Computed values

r2SCAN run on Si-I, Au_Si-O_i associate, charge state +1, Cs symmetry finished: mean bond length d_O–Si from the defect O to its 2 nearest Si atoms (64-atom host supercell, 1×1×1 k-mesh) = 1.631 Å, net spin magnetic moment = 0 μB